When C12H12BiCl3N2 [P-1] is calculated with r²SCAN+rVV10, the number of electrons in occupied 2p states per N atom is 3.6, the barycentre of the filled part of the N 2p band referenced to the valence band edge E_v is -4.34 eV, the number of electrons in occupied 1s states per H atom is 0.7, the barycentre of the filled part of the H 1s band referenced to the valence band edge E_v is -5.35 eV, the number of electrons in occupied 2p states per C atom is 2.9 and the barycentre of the filled part of the C 2p band referenced to the valence band edge E_v is -4.64 eV.
When C13H12N4O [P2_1] is calculated with r²SCAN+rVV10, the number of electrons in occupied 2p states per N atom is 3.4 and the barycentre of the filled part of the N 2p band referenced to the valence band edge E_v is -4.07 eV.
We ran r²SCAN+U on TiPuLi2F8 [I-4] and found that its number of electrons in occupied 2p states per F atom is 5.6 and its barycentre of the filled part of the F 2p band referenced to the valence band edge E_v is -5.77 eV.
We ran r²SCAN+U+rVV10 on CuAg2NaCl5 [Cmc2_1] and found that its number of electrons in occupied 4d states per Ag atom is 9.9, its E_F-referenced center of mass of the occupied Ag 4d partial DOS is -2.10 eV, its number of electrons in occupied 3d states per Cu atom is 9.4, its E_F-referenced center of mass of the occupied Cu 3d partial DOS is -3.67 eV, its number of electrons in occupied 3p states per Cl atom is 5.6 and its E_F-referenced center of mass of the occupied Cl 3p partial DOS is -2.94 eV.
We ran r²SCAN+U on Sr2CuAs2O8 [C2/m] and found that its number of electrons in occupied 3d states per Cu atom is 9.2, its barycentre of the filled part of the Cu 3d band referenced to the valence band edge E_v is -3.25 eV, its number of electrons in occupied 4s states per As atom is 0.5, its barycentre of the filled part of the As 4s band referenced to the valence band edge E_v is -8.14 eV, its number of electrons in occupied 4p states per As atom is 1.2 and its barycentre of the filled part of the As 4p band referenced to the valence band edge E_v is -4.46 eV.
When Sr3O6As [Cmc2_1] is calculated with r2SCAN meta-GGA, the number of electrons in occupied 4s states per As atom is 0.5, the barycentre of the filled part of the As 4s band referenced to the valence band edge E_v is -8.43 eV, the number of electrons in occupied 4p states per As atom is 1.2, the barycentre of the filled part of the As 4p band referenced to the valence band edge E_v is -4.95 eV, the number of electrons in occupied 2p states per O atom is 5.1 and the barycentre of the filled part of the O 2p band referenced to the valence band edge E_v is -2.01 eV.
When Sn4CsO8 [I4/m] is calculated with r2SCAN meta-GGA, the number of electrons in occupied 2p states per O atom is 5.0 and the E_F-referenced center of mass of the occupied O 2p partial DOS is -6.13 eV.
We ran r²SCAN+rVV10 on AgCr2Te4 [Fd-3m] and found that its number of electrons in occupied 5p states per Te atom is 4.5 and its E_F-referenced center of mass of the occupied Te 5p partial DOS is -2.66 eV.
When CuGePSe [R3m] is calculated with r2SCAN meta-GGA, the number of electrons in occupied 3d states per Cu atom is 9.7, the E_F-referenced center of mass of the occupied Cu 3d partial DOS is -2.84 eV, the number of electrons in occupied 4s states per Ge atom is 1.4, the E_F-referenced center of mass of the occupied Ge 4s partial DOS is -10.30 eV, the number of electrons in occupied 4p states per Ge atom is 2.3 and the number of electrons in occupied 3p states per P atom is 3.6.
When Cu2Fe2Ge4O13 [P21/m] is calculated with r²SCAN+U, the number of electrons in occupied 4p states per Ge atom is 1.0, the barycentre of the filled part of the Ge 4p band referenced to the valence band edge E_v is -4.44 eV, the number of electrons in occupied 2p states per O atom is 5.1 and the barycentre of the filled part of the O 2p band referenced to the valence band edge E_v is -2.80 eV.
We ran r²SCAN+rVV10 on C10H16Br2N2Ni [P-1] and found that its number of electrons in occupied 2p states per N atom is 3.7, its barycentre of the filled part of the N 2p band referenced to the valence band edge E_v is -5.58 eV, its number of electrons in occupied 1s states per H atom is 0.7, its barycentre of the filled part of the H 1s band referenced to the valence band edge E_v is -5.65 eV, its number of electrons in occupied 3d states per Ni atom is 8.4 and its barycentre of the filled part of the Ni 3d band referenced to the valence band edge E_v is -1.94 eV.
When NdCuW2O8 [P-1] is calculated with r2SCAN meta-GGA, the number of electrons in occupied 5d states per Nd atom is 1.0, the barycentre of the filled part of the Nd 5d band referenced to the valence band edge E_v is -5.25 eV, the number of electrons in occupied 3d states per Cu atom is 9.6, the barycentre of the filled part of the Cu 3d band referenced to the valence band edge E_v is -0.77 eV, the number of electrons in occupied 5d states per W atom is 3.1 and the barycentre of the filled part of the W 5d band referenced to the valence band edge E_v is -6.27 eV.
We ran r2SCAN meta-GGA on La3BeScS7 [P63] and found that its number of electrons in occupied 5d states per La atom is 1.7, its number of electrons in occupied 4f states per La atom is 0.2, its barycentre of the filled part of the La 4f band referenced to the valence band edge E_v is -1.32 eV, its number of electrons in occupied 3d states per Sc atom is 1.7, its number of electrons in occupied 3p states per S atom is 4.7 and its barycentre of the filled part of the S 3p band referenced to the valence band edge E_v is -1.96 eV.
When KCsGeSe2S [C2/m] is calculated with r²SCAN+rVV10, the number of electrons in occupied 5p states per Cs atom is 6.0, the barycentre of the filled part of the Cs 5p band referenced to the valence band edge E_v is -7.62 eV, the number of electrons in occupied 3p states per K atom is 6.0, the barycentre of the filled part of the K 3p band referenced to the valence band edge E_v is -13.08 eV, the number of electrons in occupied 4s states per Ge atom is 1.2 and the barycentre of the filled part of the Ge 4s band referenced to the valence band edge E_v is -9.36 eV.
When Bi2Rh3Te2 [P2_1/c] is calculated with r2SCAN meta-GGA, the number of electrons in occupied 4d states per Rh atom is 8.4, the E_F-referenced center of mass of the occupied Rh 4d partial DOS is -2.63 eV, the number of electrons in occupied 6s states per Bi atom is 1.8, the E_F-referenced center of mass of the occupied Bi 6s partial DOS is -11.26 eV, the number of electrons in occupied 6p states per Bi atom is 3.0 and the E_F-referenced center of mass of the occupied Bi 6p partial DOS is -3.31 eV.
When Nb4GaSnC2 [P-6m2] is calculated with r2SCAN meta-GGA, the number of electrons in occupied 4d states per Nb atom is 4.1, the E_F-referenced center of mass of the occupied Nb 4d partial DOS is -3.24 eV, the number of electrons in occupied 4s states per Ga atom is 1.1, the E_F-referenced center of mass of the occupied Ga 4s partial DOS is -6.41 eV, the number of electrons in occupied 4p states per Ga atom is 2.1 and the E_F-referenced center of mass of the occupied Ga 4p partial DOS is -2.82 eV.
We ran r²SCAN+U on TlPuC2O6 [C2/c] and found that its number of electrons in occupied 5f states per Pu atom is 5.2, its barycentre of the filled part of the Pu 5f band referenced to the valence band edge E_v is -0.84 eV, its number of electrons in occupied 2p states per C atom is 1.4, its barycentre of the filled part of the C 2p band referenced to the valence band edge E_v is -8.11 eV, its number of electrons in occupied 2p states per O atom is 4.7 and its barycentre of the filled part of the O 2p band referenced to the valence band edge E_v is -5.24 eV.
We ran r²SCAN+rVV10 on InAg2KCl6 [R3] and found that its number of electrons in occupied 3p states per K atom is 6.0, its barycentre of the filled part of the K 3p band referenced to the valence band edge E_v is -12.47 eV, its number of electrons in occupied 4d states per Ag atom is 9.9, its barycentre of the filled part of the Ag 4d band referenced to the valence band edge E_v is -1.88 eV, its number of electrons in occupied 5s states per In atom is 0.8 and its barycentre of the filled part of the In 5s band referenced to the valence band edge E_v is -7.32 eV.
We ran r²SCAN+rVV10 on AcPbCsSe3 [P2_1/m] and found that its number of electrons in occupied 5f states per Ac atom is 0.5, its barycentre of the filled part of the Ac 5f band referenced to the valence band edge E_v is -2.10 eV, its number of electrons in occupied 4p states per Se atom is 4.7 and its barycentre of the filled part of the Se 4p band referenced to the valence band edge E_v is -1.26 eV.
We ran r2SCAN meta-GGA on Fe2Mn2Cr2GeSi [P-4m2] and found that its number of electrons in occupied 3d states per Cr atom is 5.1, its E_F-referenced center of mass of the occupied Cr 3d partial DOS is -2.50 eV, its number of electrons in occupied 3d states per Mn atom is 5.7, its E_F-referenced center of mass of the occupied Mn 3d partial DOS is -2.86 eV, its number of electrons in occupied 3d states per Fe atom is 6.8 and its E_F-referenced center of mass of the occupied Fe 3d partial DOS is -2.87 eV.
We ran r²SCAN+rVV10 on EuIF [P4/nmm] and found that its number of electrons in occupied 2p states per F atom is 5.5 and its barycentre of the filled part of the F 2p band referenced to the valence band edge E_v is -7.57 eV.
We ran r2SCAN meta-GGA on Zr5Ge3 [I4/mcm] and found that its number of electrons in occupied 4d states per Zr atom is 3.1, its E_F-referenced center of mass of the occupied Zr 4d partial DOS is -1.59 eV, its number of electrons in occupied 4s states per Ge atom is 1.3, its E_F-referenced center of mass of the occupied Ge 4s partial DOS is -8.82 eV, its number of electrons in occupied 4p states per Ge atom is 3.0 and its E_F-referenced center of mass of the occupied Ge 4p partial DOS is -2.78 eV.
When YBiO2S [P3m1] is calculated with r2SCAN meta-GGA, the number of electrons in occupied 4d states per Y atom is 1.3, the barycentre of the filled part of the Y 4d band referenced to the valence band edge E_v is -3.00 eV, the number of electrons in occupied 6s states per Bi atom is 1.8, the barycentre of the filled part of the Bi 6s band referenced to the valence band edge E_v is -8.61 eV, the number of electrons in occupied 6p states per Bi atom is 1.4 and the barycentre of the filled part of the Bi 6p band referenced to the valence band edge E_v is -4.05 eV.
When TiZr2Pb3O9 [Cm] is calculated with r2SCAN meta-GGA, the number of electrons in occupied 6s states per Pb atom is 1.8, the barycentre of the filled part of the Pb 6s band referenced to the valence band edge E_v is -5.50 eV, the number of electrons in occupied 6p states per Pb atom is 0.9, the barycentre of the filled part of the Pb 6p band referenced to the valence band edge E_v is -2.95 eV, the number of electrons in occupied 4d states per Zr atom is 1.8 and the barycentre of the filled part of the Zr 4d band referenced to the valence band edge E_v is -3.30 eV.
When Cd2K2OSe2 [C2/m] is calculated with r²SCAN+rVV10, the number of electrons in occupied 4p states per Se atom is 5.2 and the barycentre of the filled part of the Se 4p band referenced to the valence band edge E_v is -1.56 eV.
We ran r2SCAN meta-GGA on InTi4PN2 [P-6m2] and found that its number of electrons in occupied 3d states per Ti atom is 2.7, its E_F-referenced center of mass of the occupied Ti 3d partial DOS is -2.83 eV, its number of electrons in occupied 5s states per In atom is 1.1, its E_F-referenced center of mass of the occupied In 5s partial DOS is -5.97 eV, its number of electrons in occupied 5p states per In atom is 2.3 and its E_F-referenced center of mass of the occupied In 5p partial DOS is -3.26 eV.
When Y5Pd4Ge6 [Immm] is calculated with r2SCAN meta-GGA, the number of electrons in occupied 4d states per Y atom is 2.1, the E_F-referenced center of mass of the occupied Y 4d partial DOS is -2.62 eV, the number of electrons in occupied 4d states per Pd atom is 9.3, the E_F-referenced center of mass of the occupied Pd 4d partial DOS is -3.50 eV, the number of electrons in occupied 4s states per Ge atom is 1.3 and the E_F-referenced center of mass of the occupied Ge 4s partial DOS is -9.08 eV.
When GaCuCl4 [Pna2_1] is calculated with r2SCAN meta-GGA, the number of electrons in occupied 3d states per Cu atom is 9.8, the barycentre of the filled part of the Cu 3d band referenced to the valence band edge E_v is -0.37 eV, the number of electrons in occupied 4s states per Ga atom is 0.9, the barycentre of the filled part of the Ga 4s band referenced to the valence band edge E_v is -9.72 eV, the number of electrons in occupied 4p states per Ga atom is 1.5 and the number of electrons in occupied 3p states per Cl atom is 5.4.
We ran r2SCAN meta-GGA on Cu2RhY3 [P-3m1] and found that its number of electrons in occupied 4d states per Y atom is 2.2, its E_F-referenced center of mass of the occupied Y 4d partial DOS is -2.12 eV, its number of electrons in occupied 4d states per Rh atom is 8.4, its E_F-referenced center of mass of the occupied Rh 4d partial DOS is -2.39 eV, its number of electrons in occupied 3d states per Cu atom is 9.7 and its E_F-referenced center of mass of the occupied Cu 3d partial DOS is -3.16 eV.
When Ga3IrSc8 [P6_3mc] is calculated with r2SCAN meta-GGA, the number of electrons in occupied 3d states per Sc atom is 1.8, the E_F-referenced center of mass of the occupied Sc 3d partial DOS is -1.53 eV, the number of electrons in occupied 5d states per Ir atom is 8.0, the E_F-referenced center of mass of the occupied Ir 5d partial DOS is -2.99 eV, the number of electrons in occupied 4s states per Ga atom is 1.3 and the E_F-referenced center of mass of the occupied Ga 4s partial DOS is -6.46 eV.
When Mo4W3V2 [P-3m1] is calculated with r2SCAN meta-GGA, the number of electrons in occupied 3d states per V atom is 3.8, the E_F-referenced center of mass of the occupied V 3d partial DOS is -1.88 eV, the number of electrons in occupied 5d states per W atom is 4.9, the E_F-referenced center of mass of the occupied W 5d partial DOS is -2.84 eV, the number of electrons in occupied 4d states per Mo atom is 5.3 and the E_F-referenced center of mass of the occupied Mo 4d partial DOS is -2.64 eV.
When tungstia [Cmcm] is calculated with r2SCAN meta-GGA, the number of electrons in occupied 5d states per W atom is 3.0, the barycentre of the filled part of the W 5d band referenced to the valence band edge E_v is -4.51 eV, the number of electrons in occupied 2p states per O atom is 4.8 and the barycentre of the filled part of the O 2p band referenced to the valence band edge E_v is -2.84 eV.